First-principles data

transition-state theory on r2SCAN+rVV10 gives the reaction O-H* + O-HfCl3* → (O)2HfCl2* + HCl (later ligand exchange; following O-H* + HfCl4 → O-HfCl3* + HCl; the grafted Hf is bonded to two O and one OH of the surface) on hydroxylated monoclinic ZrO2(001), with 7.5 bridging OH per nm² (1.07 nm² cell) (remark: this method missed its lab check on barriers; a lower path may exist; the products lie above the transition state; the saddle may be that of another motion) a log10 of k in 1/s for the activated step at a temperature of 100 °C of -12.4, a log10 of k in 1/s for the activated step at a temperature of 200 °C of -6.9, a log10 of k in 1/s for the activated step at a temperature of 300 °C of -3.3 and a log10 of k in 1/s for the activated step at a temperature of 400 °C of -0.8.
B2GP-PLYP-D3(BJ)//ωB97X-D3(BJ) predicts that the gas-phase dissociative electron attachment e⁻ + Pd(allyl)(OH) → Pd(OH) + allyl⁻ (remark: not checked against measurements) has a thermodynamic threshold energy at 0 K of 2.62 eV.